Calculated properties

| Compound | Case | Functional | Remark | Energy relative to the polar Pca21 film [meV per formula unit] |
|---|---|---|---|---|
| Hf0.5Zr0.5O2 with the tetragonal P42/nmc structure | Hf16Zr16O64 SQS supercell, one configuration, matched to the polar phase's (101) plane at -3% biaxial strain, own lowest-energy orientation | r2SCAN+rVV10 | this method missed its lab check | 47.1 |
| Hf0.5Zr0.5O2:Ba (3.12 cat%) in the monoclinic P21/c phase with compensating V_O on 1.56% of sites | Zr16Hf15BaO63 SQS supercell, one configuration, matched to the polar phase's (111) plane at +1% biaxial strain, own lowest-energy orientation | r2SCAN+rVV10 | not checked against measurements | 26.0 |